Simulation summary

DFT-LDA gives Sn_Ir in cubic NaMgIrH6 (F-43m) (1 in 4) (remark: doubtful: it includes the strain energy of another functional's geometry) a substitution energy of 6.48 eV.
GGA-PBEsol predicts that Mo substituting for Ru in NbRu2Al (Fm-3m) (1 in 16) has a density of states within about 0.4 eV of the Fermi level of 0.396 states/eV per atom.
r²SCAN gives tetragonal Hf2Pt9Sb (P4/mmm) a lattice constant a of 4.015 Å and a lattice constant c of 12.13 Å.
GGA-PBEsol predicts that the (001) face of tetragonal TaPd2 (I4/mmm) (8.4 Å film) has a work function of 5.13 eV.
DFT-LDA gives As_Al^× (site 1 of 7) in rhombohedral Al7P3As4 (R3m) (42-atom cell, from the pure elements) (remark: doubtful: it includes the strain energy of another functional's geometry) a defect formation energy of 2.50 eV.
rev-vdW-DF2 predicts that the (100) face of monoclinic Pb4SnSSe4 (C2/m) (12.3 Å film) has a theoretical band gap of 0.79 eV.
HSE predicts that Na6H2ClF3 (Cm) has a theoretical band gap of 4.73 eV.
MS0 gives the (100) face of orthorhombic FrCuO (Cmcm) (12.2 Å film) an ionization energy of 2.32 eV.